## Cd5HgSTe5 in Pmm2
DFT (PBEsol) results
formation energy: -0.4 eV per atom

## Ga4MgLi3 in P-4m2, tetragonal
r2SCAN meta-GGA results
formation energy: -0.2 eV per atom

## La4AsSe2S in Fmmm, orthorhombic
SevenNet-l3i5 (machine-learned potential) results
formation energy: -2.0 eV per atom

## CuNi3 in Pmmn, orthorhombic
DFT-LDA results
remark: doubtful: it includes the strain energy of another functional's geometry
formation energy: 0.1 eV per atom

## Ni4PtCo2Mn in P4/mmm, tetragonal
DFT (PBEsol) results
formation energy: 0.0 eV per atom

## C12H4N2Se2 in P-1, triclinic
r2SCAN+rVV10 results
formation energy: 0.3 eV per atom

## AsSb2S4 in R-3m, rhombohedral
r2SCAN+SOC results
remark: doubtful: it includes the strain energy of another functional's geometry
formation energy: -0.1 eV per atom

## AlTlRb2Cl6 in P4/mmm, tetragonal
PET-OMat-S (machine-learned potential) results
formation energy: -1.6 eV per atom

## Hg4Zn4Se7Te in P3m1
r2SCAN meta-GGA results
formation energy: -0.5 eV per atom

## Sc4GaC2Pb in P-6m2
DFT (PBEsol) results
formation energy: -0.6 eV per atom

## Mg2Sn2SSe3 in P3m1, trigonal
DFT (PBEsol) results
formation energy: -0.7 eV per atom

## AgLuKFrCl6 in F-43m, cubic
SCAN results
formation energy: -2.1 eV per atom